First-principles data

r²SCAN+rVV10 run on CuC₅O₂N₂H₃Br in No. 26 finished: occupation n_2p per N atom = 3.3, N 2p-band center vs. EF (occupied states) = -5.91 eV, occupation n_1s per H atom = 0.6, H 1s-band center vs. EF (occupied states) = -7.22 eV, occupation n_4p per Br atom = 5.6, Br 4p-band center vs. EF (occupied states) = -2.13 eV
r2SCAN run on Sn₂Mg₂SrBa in No. 164 finished: occupation n_5p per Ba atom = 6.0, Ba 5p-band center vs. EF (occupied states) = -14.18 eV, occupation n_5s per Sn atom = 1.7, Sn 5s-band center vs. EF (occupied states) = -7.31 eV, occupation n_5p per Sn atom = 4.4, Sn 5p-band center vs. EF (occupied states) = -1.79 eV
r²SCAN+rVV10 run on NH₄H₂PO₃ in No. 14 finished: occupation n_2p per N atom = 4.2, N 2p-band center vs. VBM (occupied states) = -6.36 eV, occupation n_1s per H atom = 0.5, H 1s-band center vs. VBM (occupied states) = -5.73 eV, occupation n_3p per P atom = 1.5, P 3p-band center vs. VBM (occupied states) = -4.83 eV
r²SCAN+rVV10 run on Th₂LiCs₃Se₆ in No. 12 finished: occupation n_5p per Cs atom = 6.0, Cs 5p-band center vs. VBM (occupied states) = -7.86 eV, occupation n_6d per Th atom = 2.3, occupation n_5f per Th atom = 0.6, Th 5f-band center vs. VBM (occupied states) = -0.54 eV, occupation n_4p per Se atom = 4.8